Compound	Method	Result
hexagonal NiSb(0001)/cubic TmN(100) interface	r2SCAN+rVV10	shortest film–substrate distance 1.90 angstrom; interface dipole potential 1.42 eV
hexagonal CaAgAs(10-10)/SiO2(100) [P4_32_12] interface	r2SCAN+rVV10	shortest film–substrate distance 2.16 angstrom
P63/mmc Sm(0001) on C2/c ZnSiO3(110)	r2SCAN+rVV10	shortest film–substrate distance 2.34 angstrom; interface dipole potential -1.58 eV
cubic ZrN(100)/orthorhombic AlInN2(010) [wurtzite (10-10)] interface	r2SCAN+rVV10	shortest film–substrate distance 2.10 angstrom; interface dipole potential -1.93 eV
tetragonal Y2BiO2(103)/hexagonal BN(0001) interface	r2SCAN+rVV10	shortest film–substrate distance 2.94 angstrom; interface dipole potential 0.36 eV
orthorhombic Cu3Al(100)/orthorhombic MgB4(100) interface	r2SCAN+rVV10	shortest film–substrate distance 2.14 angstrom; interface dipole potential 1.33 eV
I4/mcm TiSb2(101) on F-43m InSb(110)	r2SCAN+rVV10	shortest film–substrate distance 2.78 angstrom; interface dipole potential -0.25 eV
tetragonal CoPt(101)/trigonal SrMg2Bi2(0001) interface	r2SCAN+rVV10	shortest film–substrate distance 2.60 angstrom; interface dipole potential 1.71 eV